Calculations on CN-covered Ir(111) (periodic surface cell of 1.03 square nanometres) with rev-vdW-DF2 yield a work function (1.0 per nm²) of 6.03 eV, a mean Bader charge per adsorbate (1.0 per nm²) of -0.50 e, a work function (1.9 per nm²) of 6.28 eV, a mean Bader charge per adsorbate (1.9 per nm²) of -0.48 e, a work function (3.9 per nm²) of 6.70 eV and a mean Bader charge per adsorbate (3.9 per nm²) of -0.45 e. With PBEsol on r²SCAN+rVV10 geometries, we obtain for anatase TiO2:Lu (2 Lu replacing Ti, 1 O vacancy, 12-formula-unit cell) (lowest-energy configuration found, zero stress, space group P1, axes of the ideal anatase cell with a ≤ b) (remark: not checked against measurements) a mean Born effective charge of Ti along a of 6.07 e, a mean Born effective charge of Ti along b of 5.29 e, a mean Born effective charge of Ti along c of 5.30 e, a mean Born effective charge of Lu along a of 4.15 e, a mean Born effective charge of Lu along b of 4.06 e and a mean Born effective charge of Lu along c of 4.14 e. Calculations on the reaction P(SiH3)3(g) → P(SiH3)2* + SiH3* (dissociative adsorption) at two bonded surface atoms (bare Si and bare Si) on otherwise H-saturated Si(110) (1.25 nm² simulation cell) with HSE06-D3(BJ)//r²SCAN+rVV10 (remark: not checked against measurements) yield an adsorption energy before reaction (negative if bound) of -1.54 eV and a reaction energy (from the separated reactants to the product) of -2.51 eV. With DFT-r2SCAN, we obtain for the Σ25 (710)[001] symmetric tilt grain boundary in fcc Cu (remark: a lower structure may exist) a shortest Cu-Cu distance of 2.32 Å. With r²SCAN+rVV10//rev-vdW-DF2, we obtain for the reaction RhCp(CO)2* → RhCp(CO)* + CO* on Al/Rh-terminated RhAl(110) (remark: the same calculation in rev-vdW-DF2 missed its lab check) an activation barrier from the adsorbed reactant of 0.23 eV and an energy of the transition state relative to the gas-phase reactant of -2.75 eV. With HSE06-D3(BJ)//r²SCAN+rVV10, we obtain for the reaction O-H* + O-SiH2I* → (O)2SiH2* + HI (later ligand exchange; following O-H* + SiH2I2 → O-SiH2I* + HI; the grafted Si is bonded to one O of the surface) on hydroxylated α-Al2O3(0001) surface (15.3 bridging OH nm⁻²) (1.37 nm² simulation cell) (remark: not checked against measurements; other bonds change too) a reaction energy (to the separated products) of 1.04 eV. With DFT-HSE06, we obtain for Ga-Y co-doped wurtzite AlN with 4.17% Ga and 4.17% Y on the cation sites (zero pressure, one Al44Ga2Y2N48 SQS) (remark: not checked against measurements) a lattice constant a of 3.138 Å and a lattice constant c of 5.006 Å. With r²SCAN+rVV10, we obtain for an isolated slab with 5 metal-atom layers built from bulk ferroelectric Pca21 HfO2 in the (111) orientation (bulk P along [001], HCl surface density of 3 per 45 Å² on each of the two faces) (remark: not checked against measurements) a mean bond length of Cl bound to 1 cation (at the polarization's negative face) of 2.49 Å, a mean Bader charge of Cl bound to 1 cation (at the polarization's negative face) of -0.67 e, a mean bond length of Cl bound to 2 cations (at the polarization's negative face) of 2.58 Å, a mean Bader charge of Cl bound to 2 cations (at the polarization's negative face) of -0.66 e, a mean bond length of O bound to 3 cations (at the polarization's negative face) of 2.09 Å and a mean Bader charge of O bound to 3 cations (at the polarization's negative face) of -1.30 e. Calculations on the reaction N-H* + HfCl4 → N-HfCl3* + HCl on a-Si2N2O (NH2: 1.7 nm⁻², OH: 3.4 nm⁻², NH: 3.4 nm⁻²) (at a gas pressure of 10 Pa, in a 1.18 nm² simulation cell) with transition-state theory on HSE06-D3(BJ)//r²SCAN+rVV10 (remark: r2SCAN+rVV10 missed its lab check on sticking probabilities; a lower path may exist; includes a surface proton's move; its edge-sharing tetrahedra may be unusually reactive; one patch of a glass that a learned potential made; the slab has a lower form; with estimated vibrations) yield a log10 of the net rate per site in s⁻¹, ignoring competing reactions (150 °C) of -7.0, a log10 of the net rate per site in s⁻¹, ignoring competing reactions (250 °C) of -3.3, a log10 of the net rate per site in s⁻¹, ignoring competing reactions (350 °C) of -0.8 and a log10 of the net rate per site in s⁻¹, ignoring competing reactions (450 °C) of 0.6. Calculations on Si on Zr's site in rock-salt ZrN [Fm-3m] with DFT-r2SCAN (remark: not checked against measurements) yield an isotropic principal value of the elastic dipole (positive if it expands the crystal) of -10.4 eV. With PBEsol + Boltzmann transport, we obtain for Ru-adsorbed CuAl2(110) (θ phase, Al-terminated, one adatom per supercell) (cut with its top layer 1.35 Å above the next (Al) layer, termination variant 1, 163 Å² surface cell) (remark: the same calculation in r2SCAN missed its lab check on pure metals) a diffuseness 1 - p of electron scattering (share of drift momentum lost, 0 if specular) of 0.612, an added resistivity times thickness per surface of a thick film (averaged over current directions) of 7.64 μΩ cm nm, an added resistivity times thickness per surface of a thick film (current along [001]) of 6.83 μΩ cm nm, an added resistivity times thickness per surface of a thick film (current along [1-10]) of 8.44 μΩ cm nm, a diffuse-scattering cross-section per defect of 38.3 Å² and a rise in resistivity times thickness over the clean surface's, scaled to one defect per nm² of 4.78 μΩ cm nm. Calculations on the reaction MoO2Cl2 → MoOCl2* + O* at a full inhibitor layer of pyrrole (bound by pyrrole → C4H4N* + ½ H2; 4.6 per nm²) on bare Mo(110) (1.54 nm² cell, gas at 10 Pa) with transition-state theory on rev-vdW-DF2//r²SCAN+rVV10 (remark: not checked against measurements; from a constrained structure, not a true saddle; includes a rearrangement of the surface; the inhibitors move aside, over an unknown barrier; the top may be a constrained point on the way into the layer; with estimated vibrations) yield a log10 of the reverse rate constant in s⁻¹ (400 °C) of 4.0. With ωB97M-V//r²SCAN+rVV10, we obtain for benzene adsorbed on bare Cu2O(111) (molecular adsorption, coverage 0.81 nm⁻²) an adsorption energy (negative if bound) of -1.21 eV. With DFT-r2SCAN, we obtain for an O atom (bonded to 3 In at 2.10 to 2.12 Å) in amorphous oxide with a metal composition of In:Ga:Zn = 10:1:1 (defect-free quenched configuration #4) (remark: such values missed their lab check; a learned potential made the glass) a quadrupole coupling C_Q of ¹⁷O of 4.87 MHz and a field-gradient asymmetry η of 0.09. With DD-PBE0 on HSE06 geometries, we obtain for the F–F complex (F_i–F_i) in α-gallium mononitride (charge -1, spin 1/2, about Cs symmetry, nucleus: N with 4 Ga at 1.92 to 1.97 Å, 2.69 Å from the atom with the most spin, mean of 2 alike) an isotropic ¹⁴N hyperfine coupling a of 9.27 MHz, an axial ¹⁴N hyperfine coupling b (A∥ = a + 2b) of 2.88 MHz, a quadrupole coupling eQVzz/h of ¹⁴N of -0.56 MHz and a net spin on the atom (in its Voronoi cell) of 0.050 electrons. Calculations on a freestanding 1.24-nm-thick (111)-oriented thin film of cubic nickel disilicide (NiSi2) [Fm-3m, #225] (atomic layers: 12, termination: Si on Ni (both surfaces), as-cut outer layer spacing: 0.78 Å, adsorbate: H (ordered, top surface), coverage: 8 atoms/nm², temperature: 300 K, current direction: [10-1]) with DFT-r2SCAN (remark: not checked against measurements) yield a ballistic conductance per width of 7.08 G₀/nm, a ballistic conductance per cross-sectional area of 0.441 ×10¹⁵ S/m², a ratio to the bulk's ballistic conductance per area of 0.801, a ratio to the bulk's conductivity (at the same constant relaxation time) of 0.846 and a ratio to the clean film's ballistic conductance (along the same crystal direction) of 0.920. Calculations on an O atom (bonded to 1 In, 1 Ga and 2 Zn at 1.85 to 2.41 Å) in amorphous InGaZnO4 cooled from the melt at 270 K/ps (defect-free quenched configuration #8) with DFT-r2SCAN (remark: such values missed their lab check; a learned potential made the glass) yield a quadrupole coupling C_Q of ¹⁷O of -2.47 MHz and a field-gradient asymmetry η of 0.07. With scalar-relativistic r²SCAN, we obtain for the oxygen–cadmium neutral-atom pair in isolation (lowest-energy state found, separate α and β spatial orbitals) a net number of unpaired spins (0.2 Å apart) of 0.00, a net number of unpaired spins (0.25 Å apart) of 0.00, a net number of unpaired spins (0.3 Å apart) of 0.00, a net number of unpaired spins (0.35 Å apart) of 0.00, a net number of unpaired spins (0.4 Å apart) of 0.00 and a net number of unpaired spins (0.45 Å apart) of 0.00. With r²SCAN ΔSCF on r²SCAN+rVV10 geometries, we obtain for an N atom (bonded to 2 C and Zr; N-C 1.45 Å, N-Zr 2.12 Å) of intact adsorbed Zr(NMe2)4 on clean (110)-oriented RuAl surface (surface coverage 1.00 nm⁻²) (remark: its lab check passed, but had no case like this; the hole is probably overscreened in this small cell; a charge-transfer final state, so the main line may lie higher) a core-level N 1s binding energy (from the Fermi level, calibrated to one measured line) of 397.71 eV. With r²SCAN+rVV10//rev-vdW-DF2, we obtain for surface-bound NbH on silicon-terminated NbSi2(10-12) (remark: the same calculation in rev-vdW-DF2 missed its lab check; the surface itself rearranges) a formation energy (against Nb(s) and H2(g)) of -0.20 eV. With DFT-HSE06, we obtain for W on Zr's site in a stack of orthorhombic Hf0.5Zr0.5O2 between W(001) electrodes with 6.0 more O per nm² (2.6 Å from the outermost electrode plane at interface 1, site bonded to 7 O, 7.5×10¹³ cm⁻²) (remark: one site in one model; only its sign was checked against measurements) a shift of the electron barrier (positive if the effective work function rises) of -0.03 eV. Calculations on the CH3CH2OH + O → CH3CH2O + OH reaction with all species adsorbed on W(110) with harmonic transition-state theory on rev-vdW-DF2 (remark: this method missed its lab check on barriers) yield a log10 of the backward rate constant in s⁻¹ (300 °C, per site at unit coverages) of 9.3. Calculations on cubic carbon (C) [Fd-3m, #227] (under uniaxial compression along [110], all other stress components relaxed) with DFT-r2SCAN yield a true compressive stress (at 22.8% compressive strain) of 489.6 GPa, a true compressive stress (at 24% compressive strain) of 478.4 GPa, a true compressive stress (at 24.5% compressive strain) of 472.9 GPa, a true compressive stress (at 25% compressive strain) of 436.8 GPa and a true compressive stress (at 26% compressive strain) of 274.4 GPa. Calculations on a 5-layer stack of WSe2 in AbA BcB CbC BaB AbA stacking (sites labeled bottom to top, uppercase for anions and lowercase for cations) with optB86b-vdW (remark: not checked against measurements) yield a spacing between the facing atomic planes of layers 1 and 2 (from the bottom) of 3.198 Å, a spacing between the facing atomic planes of layers 2 and 3 (from the bottom) of 3.188 Å, a spacing between the facing atomic planes of layers 3 and 4 (from the bottom) of 3.199 Å and a spacing between the facing atomic planes of layers 4 and 5 (from the bottom) of 3.187 Å.